First-principles data

harmonic transition-state theory on RPBE//rev-vdW-DF2 gives the reaction CH3C(O)2CHC(C)O* + O* → CH3C(O)2CC(C)O* + OH* on Mo(110) a log10 of the forward rate constant in s⁻¹ (200 °C, per site at unit coverages) of -8.8, a log10 of the forward rate constant in s⁻¹ (300 °C, per site at unit coverages) of -4.9, a log10 of the forward rate constant in s⁻¹ (400 °C, per site at unit coverages) of -2.2 and a log10 of the backward rate constant in s⁻¹ (300 °C, per site at unit coverages) of 6.0. harmonic transition-state theory on optB88-vdW//rev-vdW-DF2 gives the reaction CH2* → CH* + H* on Si-terminated ZrSi2(021) (axes c < a < b) (remark: the same calculation in rev-vdW-DF2 missed its lab check on barriers) a log10 of the forward rate constant in s⁻¹ (200 °C) of 5.2, a log10 of the forward rate constant in s⁻¹ (300 °C) of 6.6, a log10 of the forward rate constant in s⁻¹ (400 °C) of 7.5 and a log10 of the backward rate constant in s⁻¹ (300 °C, per site at unit coverages) of 3.2. harmonic transition-state theory on RPBE//rev-vdW-DF2 gives acac* → CH$_{3}$C(O)CHC(CH$_{2}$)O* + H* on the Pt(111) surface (acac: acetylacetonate) a log10 of the forward rate constant in s⁻¹ (200 °C) of 5.0, a log10 of the forward rate constant in s⁻¹ (300 °C) of 6.5, a log10 of the forward rate constant in s⁻¹ (400 °C) of 7.5 and a log10 of the backward rate constant in s⁻¹ (300 °C, per site at unit coverages) of 4.3. harmonic transition-state theory on r²SCAN+rVV10//rev-vdW-DF2 gives CH$_{3}$(a) → CH$_{2}$(a) + H(a) on the Si-terminated (111) face of NiSi$_{2}$ (remark: the same calculation in rev-vdW-DF2 missed its lab check on barriers) a log10 of the forward rate constant in s⁻¹ (200 °C) of -7.5, a log10 of the forward rate constant in s⁻¹ (300 °C) of -4.0, a log10 of the forward rate constant in s⁻¹ (400 °C) of -1.6 and a log10 of the backward rate constant in s⁻¹ (300 °C, per site at unit coverages) of 5.1. harmonic transition-state theory on optB88-vdW//rev-vdW-DF2 gives Zn(C$_{2}$H$_{5}$)F* dissociation into ZnF* and C$_{2}$H$_{5}$* on Ru(0001) (remark: the same calculation in rev-vdW-DF2 missed its lab check on barriers; the saddle is mainly another motion than the bond's breaking) a log10 of the forward rate constant in s⁻¹ (200 °C) of 10.1, a log10 of the forward rate constant in s⁻¹ (300 °C) of 10.4, a log10 of the forward rate constant in s⁻¹ (400 °C) of 10.7, a log10 of the backward rate constant in s⁻¹ (300 °C, per site at unit coverages) of 6.4 and a log10 of the reaction probability per collision from the gas (300 °C) of 0.0. harmonic transition-state theory on rev-vdW-DF2 predicts that cyclo[C(CH$_{2}$CH$_{3}$)(SiH$_{3}$)CHCHCHCH]* dissociation to (EtCp)* and SiH$_{3}$* over Si-terminated IrSi(011) (indexed with b < a < c) (remark: this method missed its lab check on barriers; a much lower path may exist; it probably has a faster way to split; further bonds break past the saddle) has a log10 of the forward rate constant in s⁻¹ (200 °C) of -0.5, a log10 of the forward rate constant in s⁻¹ (300 °C) of 2.2, a log10 of the forward rate constant in s⁻¹ (400 °C) of 4.0, a log10 of the backward rate constant in s⁻¹ (300 °C, per site at unit coverages) of -8.0 and a log10 of the reaction probability per collision from the gas (300 °C) of -1.9. harmonic transition-state theory on r²SCAN+rVV10//rev-vdW-DF2 gives the reaction SiCl2I2* → SiClI2* + Cl* on Si/Ti-terminated C54-TiSi2(131) (axes a < b < c) (remark: the same calculation in rev-vdW-DF2 missed its lab check on barriers; an adsorbate has partly split; it probably has a faster way to split) a log10 of the forward rate constant in s⁻¹ (200 °C) of 12.4, a log10 of the forward rate constant in s⁻¹ (300 °C) of 12.4 and a log10 of the forward rate constant in s⁻¹ (400 °C) of 12.5. harmonic transition-state theory on r²SCAN+rVV10//rev-vdW-DF2 gives the decomposition of adsorbed Ta(CH$_{3}$CH(CH$_{2}$)CH$_{3}$)I4 into adsorbed TaI$_{4}$ and adsorbed CH$_{3}$CH(CH$_{2}$)CH$_{3}$ on the Al-terminated (110) surface of Al$_{3}$Ta (remark: the same calculation in rev-vdW-DF2 missed its lab check on barriers) a log10 of the forward rate constant in s⁻¹ (200 °C) of 10.7, a log10 of the forward rate constant in s⁻¹ (300 °C) of 11.0, a log10 of the forward rate constant in s⁻¹ (400 °C) of 11.3 and a log10 of the backward rate constant in s⁻¹ (300 °C, per site at unit coverages) of 0.7. harmonic transition-state theory on RPBE//rev-vdW-DF2 gives the reaction CHC(C)OH* → CHC(C)O* + H* on Rh(211) a log10 of the forward rate constant in s⁻¹ (200 °C) of 6.1, a log10 of the forward rate constant in s⁻¹ (300 °C) of 7.3, a log10 of the forward rate constant in s⁻¹ (400 °C) of 8.1 and a log10 of the backward rate constant in s⁻¹ (300 °C, per site at unit coverages) of 6.5. harmonic transition-state theory on r²SCAN+rVV10//rev-vdW-DF2 predicts that the Si$_{2}$H$_{6}$* + Br* -> SiH$_{3}$SiH$_{2}$* + HBr* step on the Si-terminated Mo$_{3}$Si(110) slab (remark: the same calculation in rev-vdW-DF2 missed its lab check on barriers; an adsorbate has partly split) has a log10 of the forward rate constant in s⁻¹ (200 °C, per site at unit coverages) of 3.5, a log10 of the forward rate constant in s⁻¹ (300 °C, per site at unit coverages) of 5.3, a log10 of the forward rate constant in s⁻¹ (400 °C, per site at unit coverages) of 6.7 and a log10 of the backward rate constant in s⁻¹ (300 °C, per site at unit coverages) of 9.6. harmonic transition-state theory on optB88-vdW//rev-vdW-DF2 gives the reaction IrF* → Ir* + F* on Ir(211) precovered with 7.3 CO per nm² (1.09 nm² cell) (remark: the same calculation in rev-vdW-DF2 missed its lab check on clean surfaces' barriers; the layer rearranges into a higher form than its reference, and a lower one may exist; the layer has a lower arrangement that the search missed) a log10 of the forward rate constant in s⁻¹ (200 °C) of 3.4, a log10 of the forward rate constant in s⁻¹ (300 °C) of 4.9 and a log10 of the forward rate constant in s⁻¹ (400 °C) of 6.0. harmonic transition-state theory on r²SCAN+rVV10//rev-vdW-DF2 gives Al(CH$_{3}$CH(CH$_{2}$)CH$_{3}$)Cl* and Cl* formation from Al(CH$_{3}$CH(CH$_{2}$)CH$_{3}$)Cl$_{2}$* on the RhAl(110) surface terminated by aluminum and rhodium (remark: the same calculation in rev-vdW-DF2 missed its lab check on barriers; no saddle was found on the path) a log10 of the forward rate constant in s⁻¹ (200 °C) of 13.0, a log10 of the forward rate constant in s⁻¹ (300 °C) of 13.1, a log10 of the forward rate constant in s⁻¹ (400 °C) of 13.1, a log10 of the backward rate constant in s⁻¹ (300 °C, per site at unit coverages) of 12.4 and a log10 of the reaction probability per collision from the gas (300 °C) of 0.0.